m-HfO2(001) between two TaN(001) contacts, Hf atom (bonded to 4 O at 1.94 to 2.16 Å and 1 N at 2.02 Å; 2.0 Å from the defect's centre; 2.9 Å into the monoclinic HfO2(001) from the electrode's outer plane) at an O vacancy (2.0 Å into the monoclinic HfO2(001) from the electrode's outer plane) in a stack by LAK ΔSCF on r2SCAN geometries (remark: atoms' shifts narrowly missed their lab check; one small model of the interface; the stack has a lower, rebuilt form; atoms move off their sites; a final state screened by an electron from the metal, up to 1 eV under the poorly screened one; the oxide's binding energies are probably too high) → Fermi-referenced Hf 4f binding energy of the solid minus the vacuum-referenced value for HfF4 gas -8.77 eV